Computed values

At the ωB97M-V//ωB97X-D3(BJ) level, the product complex of the gas-phase silylation TiF4 + SiHCl3 → Ti(SiCl3)F3 + HF (singlet) (remark: not checked against measurements) shows an enthalpy at 298 K relative to the separated reactants of 156.3 kJ/mol.
According to PBE0-D3(BJ)//ωB97X-D3(BJ), the product complex of the gas-phase ligand exchange Pt(acac)2 + SiH2Cl2 → Pt(acac)Cl + SiH2ClOC(CH3)(CHC(CH3)(O)) (singlet; acac: acetylacetonate) (remark: not checked against measurements) has an enthalpy at 298 K relative to the separated reactants of -28.0 kJ/mol.